Simulation summary

Crystal  Space group  Functional  Plasma frequency [eV]  Rms Fermi velocity [×10⁵ m/s]  Resistivity times mean free path [×10⁻¹⁶ Ω m²]  Lowest plasma frequency [eV]  Highest plasma frequency [eV]  Resistivity times mean free path along best axis [×10⁻¹⁶ Ω m²]
TaNbPt14  P4/mmm, tetragonal  r2SCAN meta-GGA  4.59  4.01  10.6  3.52  5.03  9.25
Ag4In3  I4/mmm, tetragonal  r2SCAN meta-GGA  6.91  11.2  12.4  6.32  7.19  11.3